First-principles data

hafnium carbide (HfC) (Fm$\bar{3}$m), fluorine interstitial defect, F on the C site with the host atom pushed off it, p(HF) = p(H$_{2}$) = 1 bar, assuming no compound formation; r2SCAN+rVV10 on rescaled r2SCAN geometries (remark: not checked against measurements); common logarithm of the equilibrium F-to-host atom ratio in solid solution at 100 °C -42.4; common logarithm of the equilibrium F-to-host atom ratio in solid solution at 400 °C -25.0; common logarithm of the equilibrium F-to-host atom ratio in solid solution at 800 °C -16.8